Calculated properties

| crystal | symmetry | case | method | remark | result |
|---|---|---|---|---|---|
| O7Sc2SiSn | No. 8 | - | PBE | - | orientationally averaged effective hole mass (harmonic average) 2.124 m_e |
| Ba2TiSnO6 | P4/mmm | +1% uniaxial strain along [001] | r2SCAN+rVV10 | doubtful | orientationally averaged effective hole mass (harmonic average) 1.159 m_e |
| BaCaZr2O6 | Pm | - | RPBE | - | orientationally averaged effective hole mass (harmonic average) 1.681 m_e |
| Al2LaO6Y | No. 121 | at 3 GPa | PBEsol | - | orientationally averaged effective hole mass (harmonic average) 1.043 m_e |
| ordered Mg0.25Zn0.75O | No. 25 | -0.8% uniaxial strain along [100] | PBEsol | doubtful | orientationally averaged effective hole mass (harmonic average) 0.598 m_e |
| ordered In0.5Ga0.5P0.625As0.375 | No. 8 | - | PBE | doubtful: the gap is so narrow that the bands may be inverted | orientationally averaged effective hole mass (harmonic average) 0.067 m_e |
| PtS4Sn | No. 10 | - | GLLB-SC | - | orientationally averaged effective hole mass (harmonic average) 0.530 m_e |
| SrBaZr2O6 | P4/mmm | - | PBEsol | doubtful | orientationally averaged effective hole mass (harmonic average) 1.227 m_e |
| AlInO3 | No. 155 | +1.5% uniaxial strain along [0001] | PBEsol | doubtful | orientationally averaged effective hole mass (harmonic average) 1.696 m_e |
| K2PbSnF6 | P4/mmm | - | mBJ | - | orientationally averaged effective hole mass (harmonic average) 0.365 m_e |
| Pb3Ti2SnO9 | Cm | +1.5% biaxial strain in the (001) plane, other dimensions held | PBE | - | orientationally averaged effective hole mass (harmonic average) 0.735 m_e; total energy per atom referenced to zero strain 3.098 meV atom⁻¹; mean biaxial stress (tension positive) 2.536 GPa |
| Br3Cl3Cs2PbSn | No. 47 | - | PBEsol | - | orientationally averaged effective hole mass (harmonic average) 0.100 m_e |
| Al2BiLaO6 | No. 132 | - | PBEsol | - | orientationally averaged effective hole mass (harmonic average) 1.028 m_e; ω_max(Γ) of the simulation cell 740.5 cm-1; ΔE relative to the I-42m configuration 2.443 meV atom⁻¹ |
| ordered Mg0.5Zn0.5O | No. 8 | at 3 GPa | mBJ | - | orientationally averaged effective hole mass (harmonic average) 1.605 m_e |
| ordered PbZr0.5Hf0.5O3 | No. 160 | - | WC | - | orientationally averaged effective hole mass (harmonic average) 0.862 m_e |
| Al4PAs2Sb | Cm | - | PBE | - | orientationally averaged effective hole mass (harmonic average) 0.237 m_e |
| O9Pb3Ti2Zr | No. 25 | +2% biaxial strain in the (010) plane | LDA | - | orientationally averaged effective hole mass (harmonic average) 0.482 m_e; total energy per atom referenced to zero strain 5.668 meV atom⁻¹; mean biaxial stress (tension positive) 3.662 GPa |
| Al2LaLuO6 | No. 121 | +2% biaxial strain in the (001) plane | PBE+D4 | - | orientationally averaged effective hole mass (harmonic average) 1.242 m_e |
| AlBN2 | R3m | - | PBEsol | doubtful | orientationally averaged effective hole mass (harmonic average) 0.700 m_e |
| orthorhombic GeN2Zn | - | -2% biaxial strain in the (001) plane | PBE | - | orientationally averaged effective hole mass (harmonic average) 0.469 m_e; total energy per atom referenced to zero strain 11.52 meV atom⁻¹; mean biaxial stress (tension positive) -7.973 GPa |
| ordered W0.5Mo0.5O3 | No. 26 | +1.5% biaxial strain in the (001) plane | vdW-DF-C09 | - | orientationally averaged effective hole mass (harmonic average) 1.770 m_e |
| Na2CsS3 | Amm2 | - | PW91 | doubtful | orientationally averaged effective hole mass (harmonic average) 1.475 m_e |
| HfPt2S8Sn | No. 12 | on the lattice of TiSnPt2S8 | PBE | doubtful | orientationally averaged effective hole mass (harmonic average) 0.754 m_e |
| Mg7ZnSe8 | Cmmm | - | r²SCAN | doubtful | orientationally averaged effective hole mass (harmonic average) 0.639 m_e |